Calculations on a surface Mg atom (bonded to 5 O, and to Cl of the adsorbate; 0.1 Å above the adsorbate-free surface's top heavy atom; one of 4 alike) beside intact adsorbed TiCl4 on clean MgO(100) surface (adsorbed at a surface density of 0.71 × 10¹⁴ per cm²) with r2SCAN+rVV10 (remark: a bond of the surface opens) yield a minimum bond distance r_min(Mg–O) of 1.99 angstrom, a longest Mg-O bond distance of 2.31 angstrom and a distance from surface Mg to the bonded Cl atom of the adsorbate of 2.65 angstrom.